{"compound": "As₂TeS₂", "space_group": "#36", "system": "(001) face", "method": "r²SCAN+rVV10", "remark": "may be polar", "surface formation energy [J/m^2]": 0.26}
{"compound": "(NH4)3Ta3Cl10", "space_group": "R-3m", "system": "(10-11) surface", "method": "r²SCAN", "surface formation energy [J/m^2]": 0.09}
{"compound": "Zn₂(SeO₃)(SeO₄)", "space_group": "#1", "system": "(011) face", "method": "r²SCAN", "surface formation energy [J/m^2]": 0.50}
{"compound": "Ti₄Co₃Pd₉", "space_group": "#164", "system": "(0001) face", "method": "r²SCAN", "surface formation energy [J/m^2]": 1.68}
{"compound": "Si₂O₃F₂", "space_group": "#183", "system": "(10-12) face", "method": "r²SCAN", "remark": "may be polar", "surface formation energy [J/m^2]": 1.05}
{"compound": "Sr2ReO4", "space_group": "P4/n", "system": "(102) surface", "method": "r²SCAN", "surface formation energy [J/m^2]": 0.80}
{"compound": "Sb₄B₁₉O₂N₁₇Br₅F", "space_group": "#1", "system": "(016) face", "method": "r²SCAN+rVV10", "surface formation energy [J/m^2]": 0.17}
{"compound": "TeO₂", "space_group": "#62", "system": "(001) face", "method": "r²SCAN+rVV10", "surface formation energy [J/m^2]": 0.28}